At the HSE06 ΔSCF on r²SCAN geometries level, a Ga atom (with a share of the trapped electrons; neighbours O at 1.82, 1.98 and 1.99 Å; nearest metal Ga at 2.42 Å; 1.44 Å from the defect) at an O vacancy (charge 0; the missing O was bonded to 3 Ga; nearest metals Ga at 1.4 Å, Ga at 1.6 Å, Ga at 2.3 Å, In at 3.2 Å and In at 3.7 Å) in amorphous InGaO_x (In/Ga = 1/2) (remark: not checked against measurements; a learned potential made the glass; includes a lasting rearrangement of the glass) shows a core-level Ga 2p binding-energy shift (relative to its element's mean in the defect-free film) of -0.62 eV.
According to HSE06//r²SCAN+rVV10, the reaction HF(g) → HF(surface, split or whole) on SrO-terminated tetragonal SrTiO3 (001), originally clean, after adsorbing 14.9 HF per square nanometre (1.21 nm² slab cell) (remark: not checked against measurements; a rebuilt layer, which a real surface needn't reach) has a mean reaction energy (from zero up to this coverage) of -1.50 eV and a mean reaction energy (from 9.9 per nm² up to this coverage) of -1.33 eV.
According to r²SCAN, the C_Se defect in cubic ordered Mg0.25Zn0.75Se (P-43m, cubic) (alloy with ordered site occupancies) has a Bader charge of the C atom (defect charge +3) of -0.68 e, a Bader charge of the C atom (defect charge +1) of -1.10 e, a Bader charge of the C atom (defect charge 0) of -1.19 e, a Bader charge of the C atom (defect charge -1) of -1.39 e and a Bader charge of the C atom (defect charge -2) of -1.67 e.
At the DD-PBE0 on HSE06 geometries level, the S_O–V_Zn complex in wurtzite zinc oxide (charge +1, spin 1/2, about C1 symmetry, nucleus: O with 4 Zn at 1.92 to 1.99 Å, 3.15 Å from the atom with the most spin) shows an isotropic ¹⁷O hyperfine coupling a of -6.34 MHz, an axial ¹⁷O hyperfine coupling b (A∥ = a + 2b) of -3.56 MHz, a quadrupole coupling eQVzz/h of ¹⁷O of -0.44 MHz and a net spin on the atom (in its Voronoi cell) of 0.020 electrons.
At the harmonic transition-state theory on r²SCAN+rVV10//rev-vdW-DF2 level, CH3CH2I* → CH3CHI* + H* on Ir(111) precovered with 2.9 PF3/nm² (slab cell with a surface area of 1.03 nm²) (remark: the same calculation in rev-vdW-DF2 missed its lab check on clean surfaces' barriers; further bonds break past the saddle) shows a log10 of the forward rate constant in s⁻¹ (200 °C) of 3.4, a log10 of the forward rate constant in s⁻¹ (300 °C) of 4.9 and a log10 of the forward rate constant in s⁻¹ (400 °C) of 6.0.
According to r²SCAN, an added Mg atom in hexagonal niobium disilicide (NbSi2) (P6_222, hexagonal) (having replaced one Si by kick-out, that Si pushed off its site) has a magnetic moment of Mg of 0 μB, a relaxation volume of 22.8 Å³, a shortest Mg-Si distance of 2.32 Å and a shortest Mg-Nb distance of 2.55 Å.
At the rev-vdW-DF2 level, the reaction H2* + I* → HI* + H* on Mo/Si-terminated tetragonal MoSi2(110) shows a H-H distance in the transition state (breaking bond) of 2.19 Å, a H-I distance in the transition state (forming bond) of 1.67 Å, a magnitude of the transition state's imaginary frequency (rigid slab) of 15 cm-1, a net Bader charge on the adsorbate in the transition state of -0.32 e and a zero-point correction to the forward barrier of -0.09 eV.
At the RPBE on r²SCAN+rVV10 geometries level, a shorted capacitor of tetragonal (P4mm) BaTiO3 (001) on SrO-ended SrRuO3(001) and under Au(001) (17 cation planes with TiO2 terminal layers, cubic perovskite SrRuO3 plus fcc Au taking the film's in-plane lattice constant, abrupt single-domain, final polarization downward from spontaneous switching of the opposite starting polarity) (remark: the same calculation in HSE06 missed its lab check; sensitive to the k-mesh; a band edge is near the Fermi level in r2SCAN+rVV10, so carriers may spill into the film) shows an electron barrier (interface that the polarization points away from) of 0.11 eV, an electron barrier (interface that the polarization points toward) of 0.04 eV, a hole barrier (interface that the polarization points away from) of 1.80 eV and a hole barrier (interface that the polarization points toward) of 1.87 eV.
At the RPBE//rev-vdW-DF2 level, the reaction Al(CH3CH(CH2)CH3)2(hfac)* → Al(CH3CH(CH2)CH3)2* + hfac* on Al/Cu-terminated η2-CuAl(001) (axes b < c < a) (hfac: hexafluoroacetylacetonate) (remark: this method puts whole depositions too far uphill) shows a reaction energy (each species adsorbed separately) of 0.48 eV.
According to r²SCAN+rVV10 on rescaled r²SCAN geometries, the F_i defect in cubic RuTi (Pm-3m, cubic) (most favorable position, F surrounded by 2 Ru and 4 Ti atoms, with respect to F in gaseous F2) (remark: not checked against measurements) has a solution energy (without zero-point energy) of 0.60 eV and a solution energy (with zero-point energy from r2SCAN) of 0.62 eV.
According to PBE0-D3(BJ)/SMD//B3LYP-D4, hydrolysis of the Al–O bond in the Al2O3 cluster model AlCl2(H2O)-OAl(OH)2(H2O) by H2O in aqueous solution (hydrolysis in pure water, 3 additional explicit water molecules) (remark: this method missed its lab check; the change with temperature is unreliable; the metal has fewer neighbors than in many solids, so may react far more easily than its film; the metal may hold too few waters; ωB97M-V's barriers on metals are below measured ones; forms with a further bridge, which can be much lower, were left out) has a log10 of the Eyring rate per bond in s⁻¹ (80 °C, in pure water) of 4.9 and a log10 of the Eyring rate per bond in s⁻¹ (160 °C, in pure water) of 6.4.
At the r²SCAN level, a Zn atom (bonded to 4 O; 3.30 Å from the defect) at an O vacancy (charge 0; the missing O was bonded to 2 Ga and 2 Zn; nearest metals Ga at 1.5 Å, Ga at 1.6 Å, Zn at 2.5 Å, Zn at 2.8 Å and Zn at 3.3 Å) in amorphous In-Ga-Zn oxide (In:Ga:Zn = 1:1:4) (remark: not checked against measurements; a learned potential made the glass; includes a lasting rearrangement of the glass; with the core hole its sign may differ) shows an initial-state Zn 1s binding-energy shift (relative to its element's mean in the defect-free film) of 0.44 eV and an initial-state Zn 1s binding-energy shift (relative to the same atom without the defect) of 0.01 eV.